Calculated properties

| compound | space group | method | G [GPa] | Young's modulus E [GPa] | experiment |
|---|---|---|---|---|---|
| Zr12P13Se11 | Pmm2, no. 25 | r2SCAN+rVV10 | 66 | 167 | - |
| ZrGa2 | I4/mmm, no. 139 | r2SCAN | 47 | 123 | - |
| Li2Al3SbO8 | R-3m, no. 166 | r2SCAN | 96 | 238 | - |
| PaB2P2N7 | Pmn21 | r2SCAN | 116 | 251 | - |
| orthorhombic strontium stannate | Pnma, no. 62 | r2SCAN | 86 | 218 | - |
| orthorhombic iron disulfide | - | r2SCAN | 136 | 316 | FeS2 (pyrite, Pa-3): shear modulus 125.7 GPa (298 K, isotropic average), Young's modulus 299.9 GPa |
| yttrium oxyselenide (Y2O2Se) | P-3m1, no. 164 | r2SCAN | 68 | 170 | - |
| Li2BeO2 | I-42d | r2SCAN | 82 | 197 | - |
| BaHo2BeO5 | P4/mbm, no. 127 | r2SCAN | 62 | 165 | - |
| Li2Al3AsO8 | R-3m, no. 166 | r2SCAN | 103 | 254 | - |
| lithium metaborate (LiBO2) | I-42d, no. 122 | r2SCAN | 121 | 293 | - |
| ZrGa3 | I4/mmm, no. 139 | r2SCAN | 82 | 198 | - |
| InAlS3 | Cc | r2SCAN | 17 | 43 | - |
| PdPtCu | C2/m, no. 12 | r2SCAN | 68 | 185 | - |
| MgTiN2 | R-3m, no. 166 | r2SCAN | 170 | 405 | - |
| pyrochlore samarium dititanate | - | r2SCAN | 107 | 274 | - |
| Li2BaO2 | Pnma | r2SCAN | 32 | 85 | - |
| SrHfS2 | P63/mmc, no. 194 | r2SCAN | 59 | 147 | - |
| PrBS3 | Pna21, no. 33 | r2SCAN | 26 | 67 | - |
| Sr2Pd6Tl | C2/m | r2SCAN | 28 | 77 | - |
| scandium oxyfluoride (ScOF) | Fddd, no. 70 | r2SCAN | 40 | 105 | - |
| ScTaC2 | R-3m, no. 166 | r2SCAN | 189 | 450 | - |
| MnP-type tungsten phosphide | Pnma, no. 62 | r2SCAN | 129 | 326 | - |
| WB2P4 | P63mc | r2SCAN | 127 | 303 | - |